periodic (001) heterostructure of alternating SrTiO₃ and SrHfO₃ perovskite layers, 1 and 3 cation planes in turn, stress-free, space group Pc, pseudocubic axes a ≤ b
functional: LDA
remark: the same calculation in PBEsol on the r2SCAN+rVV10 structure missed its lab check
a-axis high-frequency permittivity ε_∞: 4.68
ε^∞_bb: 4.68
ε_∞ (E ∥ c): 4.76

Ruddlesden-Popper Sr5Ti4O13 with 2 Ba for Sr in 2 formula units, lowest arrangement found, stress-free, space group Aea2, the ideal Ruddlesden-Popper cell's axes a ≤ b
functional: LDA
remark: the same calculation in PBEsol on the r2SCAN+rVV10 structure missed its lab check
a-axis high-frequency permittivity ε_∞: 5.96
ε^∞_bb: 5.96
ε_∞ (E ∥ c): 5.74

perovskite BaZrO₃ with 1 In_Zr and 1 Nb_Zr substitutions in 8 formula units, lowest arrangement found, stress-free, space group P-1, pseudocubic axes a ≤ b ≤ c
functional: PBEsol on r2SCAN+rVV10 geometries
remark: this method missed its lab check; its symmetry isn't settled
a-axis high-frequency permittivity ε_∞: 4.97
ε^∞_bb: 4.97
ε_∞ (E ∥ c): 4.95

anatase-type TiO₂ doped with 1 Ti-site Bi and 1 O-site F per 16 formula units, lowest arrangement found, stress-free, space group Pm, the ideal anatase cell's axes a ≤ b
functional: PBEsol
remark: the same calculation in PBEsol on the r2SCAN+rVV10 structure missed its lab check; functionals give different space groups
a-axis high-frequency permittivity ε_∞: 6.68
ε^∞_bb: 6.38
ε_∞ (E ∥ c): 6.12

a (110) superlattice of perovskite BaTiO3 and CaTiO3, 1 and 1 cation planes in turn, stress-free, space group Amm2, pseudocubic axes a ≤ b
functional: PBEsol
remark: the same calculation in PBEsol on the r2SCAN+rVV10 structure missed its lab check; functionals give different forms of the perovskite cell
a-axis high-frequency permittivity ε_∞: 5.68
ε^∞_bb: 4.92
ε_∞ (E ∥ c): 5.70